- β-Si3N4(0001) with 6.0 OH and 6.0 NH per nm², carrying the product of Ru(chd)(CO)3 → Ru(chd)(CO)2* + CO, reaction Ru(chd)(CO)2* + H2 → RuH(CO)2(chd·H)* (and then RuC8H10O2 leaves to the gas), 1.50 nm² cell, gas at 10 Pa: transition-state theory on HSE06-D3(BJ)//r2SCAN+rVV10 (remark: not checked against measurements; a higher saddle may lie on the way; a lower path may exist; an unconfirmed saddle; the adsorbed and transition states count from slightly different forms of the surface; the reference surface relaxed to a lower form; the saddle may be that of another motion; the slab has a lower form; with estimated vibrations) log10 of the first-order rate constant for reaction of the adsorbed species, in s⁻¹, at 250 °C 1.8
- clean Ru(0001), bis(cyclopentadienyl)dimethylhafnium adsorbed on a full inhibitor layer of butanethiol (bound by BuSH → C4H9S* + ½ H2; 5.7 per nm²), less one molecule per cell,, 1.57 nm² cell: r2SCAN+rVV10 closest H···H contact between the adsorbed molecule and the inhibitor layer 2.14 Å, precursor Hf height above the top non-hydrogen atom of the undisturbed layer 2.5 Å, net molecular charge in the adsorbed state (Bader partitioning) 0.00 e
- a-HfO$_{2}$ with an OH site density of 6.7 sites/nm², reaction [C2H5O]* + Hf(NEtMe)4 → NEtMe* + [C2H5O]Hf(NEtMe)3 (Hf(NEtMe)4 = tetrakis(ethylmethylamido)hafnium) at a full inhibitor layer of ethanol (bound by EtOH + OH* → C2H5O* + H2O; 5.9 per nm²), less one molecule per cell,, 1.19 nm² cell: rev-vdW-DF2//r2SCAN+rVV10 (remark: not checked against measurements; one patch of a glass that a learned potential made) adsorbed-product state energy with respect to the isolated reactants -0.34 eV
- clean Mo(110), reaction MoCl5 → MoCl4* + Cl* at a full inhibitor layer of pinacolborane (bound by HBpin → BC6H12O2* + ½ H2; 2.6 per nm²), 1.54 nm² cell, gas at 10 Pa: transition-state theory on optB88-vdW//r2SCAN+rVV10 (remark: not checked against measurements; each molecule is taken to wait as the bound ion; from a constrained structure, not a true saddle; other bonds change too; the top may be a constrained point on the way into the layer; with estimated vibrations) lg(k$_{rev}$/s⁻¹), T = 400 °C -13.5
- bare (100) face of TiN, Mo(CO)6 adsorbed on a full inhibitor layer of 1-hexyne (bound by BuCCH → C6H9* + ½ H2; 5.6 per nm²), 1.78 nm² cell, gas at 10 Pa: transition-state theory on optB88-vdW//r2SCAN+rVV10 (remark: not checked against measurements; its electronic state is in doubt; with estimated vibrations) log10 θ$_{mol}$,eq (fractional, non-reactive) at 250 °C -9.0
- (101) surface of α-cristobalite SiO$_{2}$ with 4.9 single Si-OH groups per nm², HfCl4 adsorbed on a full inhibitor layer of (dimethylamino)trimethylsilane (bound by SiMe3(NMe2) + H* → SiC3H9* + C2H7N; 2.5 per nm²), less one molecule per cell,, 1.63 nm² cell: transition-state theory on rev-vdW-DF2//r2SCAN+rVV10 (remark: not checked against measurements; with estimated vibrations) Arrhenius activation energy for molecular desorption (250 °C) 0.91 eV, common logarithm of k$_{des}$ in s⁻¹ for the molecularly adsorbed species leaving intact at 150 °C 7.3, common logarithm of k$_{des}$ in s⁻¹ for the molecularly adsorbed species leaving intact at 250 °C 9.4, common logarithm of k$_{des}$ in s⁻¹ for the molecularly adsorbed species leaving intact at 350 °C 10.8
- clean Cu(100), reaction Ru(EtCp)2 → C14H17Ru* + H* (by C-H scission; Ru(EtCp)2 = bis(ethylcyclopentadienyl)ruthenium) at a full inhibitor layer of (dimethylamino)trimethylsilane (bound by SiMe3(NMe2) → SiC5H14N* + ½ H2; 2.0 per nm²), 1.01 nm² cell, gas at 10 Pa: transition-state theory on optB88-vdW//r2SCAN+rVV10 (remark: not checked against measurements; crowded by its periodic images; with estimated vibrations) Arrhenius activation energy for reaction from the adsorbed state (250 °C) 2.11 eV, log10 of the first-order rate constant for reaction of the adsorbed species, in s⁻¹, at 250 °C -6.6
- clean W(110), (cyclopentadienyl)tris(dimethylamido)hafnium adsorbed on a full inhibitor layer of aniline (bound by aniline → C6H6N* + ½ H2; 2.7 per nm²), 1.48 nm² cell: transition-state theory on optB88-vdW//r2SCAN+rVV10 (remark: not checked against measurements; with estimated vibrations) Arrhenius activation energy for molecular desorption (250 °C) 1.01 eV, common logarithm of k$_{des}$ in s⁻¹ for the molecularly adsorbed species leaving intact at 150 °C 7.1, common logarithm of k$_{des}$ in s⁻¹ for the molecularly adsorbed species leaving intact at 250 °C 9.4, common logarithm of k$_{des}$ in s⁻¹ for the molecularly adsorbed species leaving intact at 350 °C 11.0
- NiSi(010) without adsorbates, in the Pnma convention that takes b as the shortest axis, tetrakis(dimethylamido)hafnium adsorbed on a full inhibitor layer of butanethiol (bound by BuSH → C4H9S* + H*; 4.4 per nm²), less one molecule per cell,, 1.13 nm² cell: optB88-vdW//r2SCAN+rVV10 (remark: not checked against measurements; crowded by its periodic images; the reference layer relaxed to a lower form; the slab has a lower form) ΔE$_{ads}$ for the molecularly adsorbed state (negative = stable) -0.87 eV